Simulation summary

[LDA] a 5-layer stack of WS2 in AbA BcB CaC BcB CaC stacking, sites lettered from the bottom, anions in capitals (remark: not checked against measurements; the LDA lacks long-range dispersion): interlayer binding energy (per interface) = 12.10 meV/Å²
[rev-vdW-DF2] parallel bilayer heterojunction with InSe beneath CdBr₂ sliding into the AbbA CaB state from the AbbA BcA state, sites lettered from the bottom, anions in capitals, strained to a common lattice (remark: not checked against measurements; sensitive to the choice of valence shells): interlayer binding energy (in AbbA CaB stacking) = 13.65 meV/Å², sliding barrier (out of AbbA CaB stacking) = 15.93 meV per unit cell, sliding barrier per area (out of AbbA CaB stacking) = 1.141 meV/Å², sliding barrier (out of AbbA BcA stacking) = 15.33 meV per unit cell, peak interlayer shear stress (out of AbbA CaB stacking) = 254 MPa
[rev-vdW-DF2] monolayer H-MoTe2 on a polar monolayer of CuInP2S6, √3×√3 on 1×1 cells, rotated by 30°, the polar layer strained to fit, the polar layer's dipole towards H-MoTe2, which lies on its side with the Cu (remark: not checked against measurements): interlayer binding energy = 21.36 meV/Å², interlayer spacing between the facing atomic planes = 3.290 Å, electrostatic potential step (vacuum above minus below) = 0.565 V
[optB86b-vdW] 1L PtSe₂ sliding on 1L HfSe₂ in parallel orientation from AbC-AbC to AbC-BcA stacking, sites lettered from the bottom, anions in capitals, strained to a common lattice (remark: not checked against measurements; sensitive to the choice of valence shells): interlayer binding energy (in AbC AbC stacking) = 23.37 meV/Å², sliding barrier (out of AbC AbC stacking) = 36.22 meV per unit cell, sliding barrier per area (out of AbC AbC stacking) = 3.024 meV/Å², sliding barrier (out of AbC BcA stacking) = 6.59 meV per unit cell, peak interlayer shear stress (out of AbC AbC stacking) = 615 MPa
[LDA] bilayer of WSSe (S-W-Se from the bottom) on WSe2 sliding from AbA BaB to AbA CbC stacking, sites lettered from the bottom, anions in capitals, strained to a common lattice (remark: not checked against measurements; the LDA lacks long-range dispersion): interlayer binding energy (in AbA BaB stacking) = 13.21 meV/Å²
[LDA] 3-layer stack of WSi2N4 in AbBcBbA BcCaCcB CbBaBbC stacking, sites lettered from the bottom, anions in capitals (remark: not checked against measurements; the LDA lacks long-range dispersion): interlayer binding energy (per interface) = 11.23 meV/Å²
[rev-vdW-DF2] antiparallel bilayer of HfS2 on GaS sliding from AbbA BaC to AbbA CbA stacking, sites lettered from the bottom, anions in capitals, strained to a common lattice (remark: not checked against measurements; sensitive to the choice of valence shells): interlayer binding energy (in AbbA CbA stacking) = 17.69 meV/Å², sliding barrier (out of AbbA CbA stacking) = 21.86 meV per unit cell, sliding barrier per area (out of AbbA CbA stacking) = 1.939 meV/Å², sliding barrier (out of AbbA BaC stacking) = 6.61 meV per unit cell, peak interlayer shear stress (out of AbbA CbA stacking) = 411 MPa
[LDA] 4-layer stack of BN in Ab Ca Ac Ca stacking, sites lettered from the bottom, anions in capitals (remark: not checked against measurements; the LDA lacks long-range dispersion): interlayer binding energy (per interface) = 10.15 meV/Å²
[LDA] 3-layer stack of MoSi2N4 in AbBcBbA BcCaCcB CbBaBbC stacking, sites lettered from the bottom, anions in capitals (remark: not checked against measurements; the LDA lacks long-range dispersion): interlayer binding energy (per interface) = 10.51 meV/Å²
[r²SCAN+rVV10] 5-layer stack of MoS2 in AbA BcB CbC BcB CaC stacking, sites lettered from the bottom, anions in capitals (remark: not checked against measurements): interlayer binding energy (per interface) = 22.24 meV/Å², electrostatic potential step (vacuum above minus below) = -111.5 mV, out-of-plane 2D polarization (positive upward) = -0.987 pC/m
[r²SCAN+rVV10] parallel bilayer of HfS2 sliding from AbC AbC to AbC BcA stacking, sites lettered from the bottom, anions in capitals (remark: not checked against measurements): interlayer binding energy (in AbC AbC stacking) = 17.23 meV/Å², sliding barrier (out of AbC AbC stacking) = 24.23 meV per unit cell, sliding barrier per area (out of AbC AbC stacking) = 2.126 meV/Å², sliding barrier (out of AbC BcA stacking) = 4.39 meV per unit cell, peak interlayer shear stress (out of AbC AbC stacking) = 425 MPa
[rev-vdW-DF2] bilayer of H-WSTe (S-W-Te from the bottom) on MoSe2 sliding from AbA BcB to AbA CaC stacking, sites lettered from the bottom, anions in capitals, strained to a common lattice (remark: not checked against measurements; sensitive to the choice of valence shells): interlayer binding energy (in AbA BcB stacking) = 23.09 meV/Å², sliding barrier (out of AbA BcB stacking) = 21.83 meV per unit cell, sliding barrier per area (out of AbA BcB stacking) = 2.287 meV/Å², sliding barrier (out of AbA CaC stacking) = 14.53 meV per unit cell, peak interlayer shear stress (out of AbA BcB stacking) = 577 MPa
[rev-vdW-DF2] a bilayer of WSSe (S-W-Se from the bottom) on MoSSe (Se-Mo-S from the bottom) sliding from AbA BaB to AbA CbC stacking, sites lettered from the bottom, anions in capitals, strained to a common lattice (remark: not checked against measurements; sensitive to the choice of valence shells): interlayer binding energy (in AbA BaB stacking) = 22.32 meV/Å², sliding barrier (out of AbA BaB stacking) = 19.75 meV per unit cell, sliding barrier per area (out of AbA BaB stacking) = 2.185 meV/Å², sliding barrier (out of AbA CbC stacking) = 9.33 meV per unit cell, peak interlayer shear stress (out of AbA BaB stacking) = 511 MPa
[r²SCAN+rVV10] 6-layer stack of InSe in AbbA BccB CaaC AbbA BccB CaaC stacking, sites lettered from the bottom, anions in capitals (remark: not checked against measurements): interlayer binding energy (per interface) = 14.90 meV/Å², electrostatic potential step (vacuum above minus below) = -1.5 mV, out-of-plane 2D polarization (positive upward) = -0.013 pC/m
[optB86b-vdW] antiparallel-stacked PtSe₂ bilayer (interlayer sliding, AbC AcB → AbC BaC), at +4% biaxial strain, sites lettered from the bottom, anions in capitals (remark: not checked against measurements; sensitive to the choice of valence shells): interlayer binding energy = 26.34 meV/Å², sliding barrier = 35.23 meV per unit cell, sliding barrier per area = 2.733 meV/Å², peak interlayer shear stress = 615 MPa
[LDA] a 4-layer stack of H-MoTe2 in AbA BcB CbC AcA stacking, sites lettered from the bottom, anions in capitals (remark: not checked against measurements; the LDA lacks long-range dispersion): interlayer binding energy (per interface) = 14.28 meV/Å²
[LDA] stack of MoSe2, MoSe2 and WSe2 (bottom to top) in AbA BcB CaC stacking, sites lettered from the bottom, anions in capitals, strained to a common lattice (remark: not checked against measurements; the LDA lacks long-range dispersion): interlayer binding energy (per interface) = 12.84 meV/Å²
[r²SCAN+rVV10] a 5-layer stack of WSe2 in AbA CaC AbA BcB CbC stacking, sites lettered from the bottom, anions in capitals (remark: not checked against measurements): interlayer binding energy (per interface) = 22.04 meV/Å², electrostatic potential step (vacuum above minus below) = -49.4 mV, out-of-plane 2D polarization (positive upward) = -0.437 pC/m
[rev-vdW-DF2] monolayer H-MoTe2 on a polar monolayer of α-In2Se3-type Ga2S3, 1×1 on 1×1 cells, the polar layer strained to fit, the polar layer's dipole towards H-MoTe2, which lies on its fourfold side (remark: not checked against measurements): interlayer binding energy = 19.44 meV/Å², interlayer spacing between the facing atomic planes = 3.290 Å, electrostatic potential step (vacuum above minus below) = 1.457 V
[LDA] stack of α-In2Se3-type Ga2Se3 (fourfold side up), α-In2Se3-type Ga2Se3 (fourfold side down) and α-In2Se3-type Ga2Se3 (fourfold side down) (bottom to top) in AcBbA BaAcB AbBcA stacking, sites lettered from the bottom, anions in capitals (remark: not checked against measurements; rough, as the gap is nearly or fully closed; the LDA lacks long-range dispersion): interlayer binding energy (per interface) = 9.51 meV/Å²
[rev-vdW-DF2] monolayer GaS supported by a polar CuInP₂S₆ monolayer, √3×√3 on 1×1 cells, rotated by 30°, the polar layer strained to fit, the polar layer's dipole towards GaS, which lies on its side with the Cu (remark: not checked against measurements): interlayer binding energy = 17.24 meV/Å², interlayer spacing between the facing atomic planes = 3.110 Å, electrostatic potential step (vacuum above minus below) = 0.494 V
[rev-vdW-DF2] WS₂/Ga₂S₃ heterobilayer with polar α-In₂Se₃-type Ga₂S₃, 2×2 on √3×√3 cells, rotated by 30°, the polar layer strained to fit, the polar layer's dipole towards WS2, which lies on its fourfold side (remark: not checked against measurements): interlayer binding energy = 15.27 meV/Å², interlayer spacing between the facing atomic planes = 3.370 Å, electrostatic potential step (vacuum above minus below) = 1.306 V
[LDA] stack of α-In2Se3 (fourfold side down), α-In2Se3 (fourfold side down) and α-In2Se3 (fourfold side up) (bottom to top) in AbBcA BcCaB CbAaC stacking, sites lettered from the bottom, anions in capitals (remark: not checked against measurements; rough, as the gap is nearly or fully closed; the LDA lacks long-range dispersion): interlayer binding energy (per interface) = 11.77 meV/Å²
[optB86b-vdW] 1L PtSe₂ sliding on 1L ZrS₂ in parallel orientation from AbC-AbC to AbC-BcA stacking, sites lettered from the bottom, anions in capitals, strained to a common lattice (remark: not checked against measurements; sensitive to the choice of valence shells): interlayer binding energy (in AbC AbC stacking) = 22.84 meV/Å², sliding barrier (out of AbC AbC stacking) = 31.28 meV per unit cell, sliding barrier per area (out of AbC AbC stacking) = 2.664 meV/Å², sliding barrier (out of AbC BcA stacking) = 6.85 meV per unit cell, peak interlayer shear stress (out of AbC AbC stacking) = 546 MPa